DFT results

| Compound | Case | Functional | Remark | Result |
|---|---|---|---|---|
| aluminum nitride | Co_i diffusion, path: the lowest for long-range travel within one plane, charge +1 | r2SCAN | the supercell may bias an open shell's anisotropy; not checked against measurements | migration energy Em at ΔV/V0 = -1.5% (hydrostatic) 1.709 eV; migration energy Em at ΔV/V0 = +1.5% (hydrostatic) 1.449 eV; activation energy for migration under -2% biaxial strain in the (001) plane 1.530 eV; activation energy for migration under +2% biaxial strain in the (001) plane 1.555 eV; activation energy for migration in the most favorable orientation, uniaxially stressed along [100] to -1% strain 1.549 eV; activation energy for migration in the most favorable orientation, uniaxially stressed along [100] to +1% strain 1.567 eV |
| isolated neutral Si–Zn atom pair | lowest potential curve found, separated-atom asymptote set to zero | scalar-relativistic CCSD(T) | not checked against measurements | two-body interaction energy at 1.1 Å separation 40.13 eV; two-body interaction energy at 1.2 Å separation 26.72 eV; two-body interaction energy at 1.3 Å separation 17.90 eV; two-body interaction energy at 1.4 Å separation 11.87 eV; two-body interaction energy at 1.5 Å separation 7.697 eV; two-body interaction energy at 1.6 Å separation 4.793 eV |
| amorphous In-Zn mixed oxide with a molar In-to-Zn ratio of 1:2 | In atom (bonded to 5 O; 3.83 Å from the defect) at an O vacancy holding one H (charge +1; as H on metal; the missing O was bonded to 1 In and 2 Zn; nearest metals Zn at 1.9 Å, In at 2.0 Å, Zn at 2.0 Å, In at 3.2 Å and Zn at 3.3 Å) | LAK on r²SCAN geometries | such values missed their lab check, which had only other elements; a learned potential made the glass | indium-115 quadrupolar coupling C_Q -193 MHz |
| the reaction CH3C(CH)N* → CH3C(C)N* + H* on Mo(321) | - | rev-vdW-DF2 | not checked against measurements | energy change of the surface reaction, each species adsorbed on its own -0.27 eV |
| 4H-silicon carbide | Pb-on-C substitution (Pb_C), 4H, C h-site, charge state 0, defect density 1e20 cm-3, isotropic average | HSE06 (partly with r²SCAN force constants) + T-matrix and Boltzmann transport | the same calculation in r2SCAN missed its lab check; from a small supercell, whose images affect the defect strongly | lattice thermal conductivity κL at 300 K in the mass-only approximation for defect scattering 133 W/mK; lattice thermal conductivity at 300 K with defect scattering from force-constant changes only 283 W/mK |
| bare Cu(111) surface | ordered monolayer of the carboxylic acid C11H5F17O2 (R-COOH → RCOO* + ½ H2, R = 1H,1H,2H,2H-perfluorodecyl), 3.04 molecules/nm², 1 per cell | rev-vdW-DF2 | not checked against measurements | reaction energy per molecule relative to the uncoated surface and gas-phase molecules (negative = favorable) -1.20 eV; energy change per unit area on reaction of the gas with the uncoated surface (negative if energy is released) -3.7 eV/nm²; work function Φ of the uncoated substrate 5.06 eV |
| isolated neutral O–In atom pair | lowest potential curve found, separated-atom asymptote set to zero | scalar-relativistic MP2 | not checked against measurements | two-body interaction energy at 1.8 Å separation -3.196 eV |
| gas-phase dissociation InMe2(OiPr)⁺ → InMe2 + OiPr⁺ (rearranged) | - | ωB97M-V//ωB97X-D3(BJ) | not checked against measurements | D(0 K) 0.91 eV |